Task: estimate the HSE result for a (110)-oriented surface of tungsten vanadium oxide WVO4 [I41md] (7.1 Å film) (remark: doubtful: it includes the strain energy of another functional's geometry).
Answer: surface formation energy 1.02 J/m^2

Q: What does r²SCAN give for the (110) surface of In2SeS [Pmn21] (7.6 Å film) (remark: doubtful: a label or description may not fit the structure that was computed)?
A: The surface formation energy is 0.40 J/m^2.

Task: estimate the HSE result for a (110)-oriented surface of Au4Ag3 intermetallic [Immm] (11.7 Å film) (remark: doubtful: it includes the strain energy of another functional's geometry).
Answer: surface formation energy 0.79 J/m^2

Q: What does r2SCAN+SOC give for a (11-20)-oriented surface of iridium boride IrB [P-6m2] (7.5 Å film)?
A: The surface formation energy is 2.32 J/m^2.

Task: estimate the GGA-PBEsol result for Mg3Zn3S5Se(010) [Cm] (11.8 Å film).
Answer: surface formation energy 0.58 J/m^2

Q: What does PET-OMat-S (machine-learned potential) give for a (001)-oriented surface of titanium tantalum antimonide TiTaSb [I4/mmm] (14.3 Å film)?
A: The surface formation energy is 0.58 J/m^2.

Task: estimate the HSE result for the (010) surface of PbSnSTe [Cm] (6.4 Å film).
Answer: surface formation energy 0.33 J/m^2

Q: What does GGA-PBEsol give for a (100)-oriented surface of Mg2Ir2Al intermetallic [Immm] (5.8 Å film)?
A: The surface formation energy is 1.98 J/m^2.

Task: estimate the BEEF-vdW result for Sr2TiO3F2(100) [P4/nmm] (3.8 Å film) (remark: doubtful: it includes the strain energy of another functional's geometry).
Answer: surface formation energy 0.49 J/m^2

Q: What does HSE give for a (110)-oriented surface of Ba3Au intermetallic [Cmcm] (8.4 Å film) (remark: doubtful: it includes the strain energy of another functional's geometry)?
A: The surface formation energy is 0.40 J/m^2.

Task: estimate the GGA-PBEsol result for a (010)-oriented surface of hafnium titanium germanide Hf2Ti3Ge4 [P21/c] (6.8 Å film).
Answer: surface formation energy 2.32 J/m^2

Q: What does HSE give for a (100)-oriented surface of manganese platinum silicide MnPt7Si2 [I4/mmm] (3.9 Å film) (remark: not the ground state; doubtful: it includes the strain energy of another functional's geometry)?
A: The surface formation energy is 1.87 J/m^2.